Simulation summary

With r²SCAN, we obtain for YCuSi (space group P63/mmc) a bulk modulus of 101 GPa.
With r²SCAN, we obtain for CaLu2HfSe6 (space group Cmcm) a bulk modulus of 40 GPa.